{"compound": "near-interfacial oxygen vacancy in the SiO2/Si(110) system", "system": "interface 1, depth 0.2 Å into a-SiO2, 2 silicon neighbors", "method": "r2SCAN meta-GGA", "remark": "one site in one model; shallow levels aren't counted", "defect charge stable across the Si bandgap [e]": 0.00}